formula, space group, system, theory, remark, E_form [eV]
ordered Mg₀.₅Zn₀.₅O, #123, "neutral Va_O center (next to 4 Mg and 2 Zn), 32-atom cell, from the pure elements", r²SCAN, -, 6.22
CdZn₅O₆, #146, "neutral Va_Zn center (site 3 of 3), 24-atom cell, from the pure elements", PBEsol+D3(BJ), -, 6.10
Cd₅ZnSe₃Te₃, #8, "neutral Va_Cd center (site 1 of 5), 36-atom cell, from the pure elements", SevenNet-0 (machine-learned potential), -, 1.78
potarite (PdHg), -, "neutral Va_Hg center, 32-atom cell, Pd-rich", r²SCAN, -, 0.48
Cd₅ZnS₆, #156, "neutral Va_S center (site 3 of 6), 48-atom cell, from the pure elements", revPBE+D3(BJ), doubtful: it includes the strain energy of another functional's geometry, 3.03
Ga₃Al₄As₇, #8, "neutral Va_As center (site 7 of 7), 42-atom cell, from the pure elements", PET-OMat-S (machine-learned potential), -, 3.70
Hf₂Zr₂N₃, #160, "neutral Va_Zr center (site 2 of 2), 28-atom cell, from the pure elements", PET-OMAD-S (machine-learned potential), -, 4.55
SiO2, C2, "neutral O vacancy (site 2 of 5), 36-atom cell, O-rich", MACE-MPA-0+D3(BJ) (machine-learned potential), -, 6.13
ordered WGe₀.₅Si₁.₅, #38, "neutral Va_Si center (next to 3 Ge, 2 Si and 5 W), 36-atom cell, from the pure elements", PET-OMat-S (machine-learned potential), -, 1.64
ordered Ga₀.₅Al₀.₅N, #6, "neutral Va_N center (site 3 of 8), 32-atom cell, from the pure elements", PBEsol, -, 3.93
ordered Ga₀.₈₇₅Al₀.₁₂₅As, #6, "neutral As_Ga center (site 5 of 5), 32-atom cell, from the pure elements", SevenNet-l3i5+D3(BJ) (machine-learned potential), -, 1.04
face-centered cubic K, -, "neutral Oᵢ center, 27-atom cell, from the pure elements", PBE+D3(BJ), doubtful: it includes the strain energy of another functional's geometry, -3.16
NiPS₃, #12, "neutral Va_P center, 30-atom cell, from the pure elements", rev-vdW-DF2, -, 0.66
ordered W₀.₂₅Mo₀.₇₅SSe, #156, "neutral Va_Se center (site 1 of 4), 36-atom cell, from the pure elements", PBE+D3(BJ), -, 2.77
ordered Zr₀.₅Ti₀.₅H₂, #12, "neutral Oᵢ center, 24-atom cell, from the pure elements", r²SCAN, -, -3.07
B₂NP, #156, "neutral N_P center, 36-atom cell, from the pure elements", PET-OMat-S (machine-learned potential), -, -1.76
GaAl2PAs2, P3m1, "neutral Ga vacancy, 24-atom cell, from the pure elements", MACE-MPA-0 (machine-learned potential), -, 3.09
ordered Hf₀.₂₅Ti₀.₇₅O₂, #3, "neutral Va_Ti center (site 3 of 3), 24-atom cell, from the pure elements", PET-OMat-S+D3(BJ) (machine-learned potential), -, 15.44
Se, #152, "neutral Cuᵢ center, 27-atom cell, from the pure elements", PET-OMat-S (machine-learned potential), doubtful: it relaxed to a cell whose proportions differ from the given one's by over 8%, 0.55
ZrSe₂, #29, "neutral Va_Zr center, 24-atom cell, Se-rich", BLYP, doubtful: it includes the strain energy of another functional's geometry, 1.78
Zr₂TaNb₅N₅, #25, "neutral Va_Zr center (5-fold site), 26-atom cell, from the pure elements", MACE-MPA-0 (machine-learned potential), -, 3.21
MgZn₂O₃, #156, "neutral Va_Zn center (site 2 of 4), 36-atom cell, from the pure elements", PBEsol, -, 6.24
ScGaAl2N4, Pm, "neutral N interstitial, 32-atom cell, from the pure elements", r²SCAN, -, 3.08
paraelectric SbSI, -, "neutral Va_S center, 24-atom cell, from the pure elements", rev-vdW-DF2, -, 1.58